DFT results

BiBr3 [P21/c, no. 14], uniaxial strain ε = -1% along [010] by rev-vdW-DF2 -> lattice constant a 6.858 Å, lattice constant b 12.27 Å, lattice constant c 7.177 Å, density 5.261 g/cm³, mean distance to the nearest neighbour 2.889 Å, shortest distance from Bi to its first shell of neighbours 2.887 Å
Nb2Mn [I4/mmm, no. 139] by r2SCAN -> volume 16 Å³/atom
Ti3TaNb2GeSi2 [Imm2] by HSE06 -> density of states within about 0.4 eV of the Fermi level 0.557 states/eV per atom
Co4PtAl5 [P4/mmm, no. 123], -1.6% isotropic strain within the (001) plane by optB88-vdW -> density of states within about 0.2 eV of the Fermi level 0.305 states/eV per atom
Ba3Zn2Pb2Si2 [Cm, no. 8] by PBEsol -> bulk modulus 42 GPa
CH4N2S [P21212, no. 18], at 0.5 GPa by rVV10 -> electron effective mass 1.17 m_e
Y3IrAl3SnGe [P-6, no. 174], uniaxial strain ε = +1.5% along [11-20] by r2SCAN+SOC -> density of states within about 0.2 eV of the Fermi level 0.260 states/eV per atom
NbSiSe [P4/nmm, no. 129] by HSE06 -> density of states within about 0.2 eV of the Fermi level 0.287 states/eV per atom
Hf2Pt2Co2ZnGa [P-4m2, no. 115], at 4.5 GPa by vdW-DF2 -> magnetic moment 0.3 μB/atom
Sc2P2Se3Te3 [Pm, no. 6], at 4 GPa by HSE06 -> theoretical smallest direct gap 0.437 eV
GaAl4P2As3 [I-4m2, no. 119] by PBEsol -> bulk modulus 77 GPa
AuCu3-type YPd3 by SCAN -> density of states within about 0.2 eV of the Fermi level 0.486 states/eV per atom, mean Fermi velocity 4.621 10⁵ m/s
Nb [Im-3m, no. 229] by r2SCAN -> bulk modulus 173 GPa [experimental value: bulk modulus = 170.2 GPa (298 K, isothermal)]
HfSnS4 [P2/m, no. 10] by PBEsol0 -> theoretical smallest direct gap 2.221 eV
Ta5Mo [P-3m1, no. 164] by PBEsol -> density of states within about 0.2 eV of the Fermi level 1.115 states/eV per atom
Ti4FeAu3 [P4/mmm, no. 123], +1.5% equibiaxial strain in (110), other strain components zero by PBEsol -> density of states within about 0.2 eV of the Fermi level 1.157 states/eV per atom, energy relative to the unstrained cell 7.048 meV/atom, mean in-plane stress, positive in tension 5.141 GPa